Computed values

DFT (PBEsol) run on lanthanum yttrium oxide [P3m1], (11-20) facet, 5.7 Å film finished: electron affinity (EA) = 1.32 eV